DFT results

Task: estimate the r2SCAN result for Mg3HfZr2Ir3Al3 [Imm2].
Answer: maximum phonon frequency at Γ (simulation cell) 370.5 1/cm and ΔH$_{mix}$ relative to MgZrIrAl (F$\bar{4}$3m) and MgHfIrAl (F$\bar{4}$3m) -0.049 meV per atom

Task: estimate the HSE06 result for CsRb5Cl2Br4 [C2/m].
Answer: maximum phonon frequency at Γ (simulation cell) 110.3 1/cm and ΔH$_{mix}$ relative to Cs$_3$ClBr$_2$ (Immm) and Rb$_3$ClBr$_2$ (Immm) 2.690 meV per atom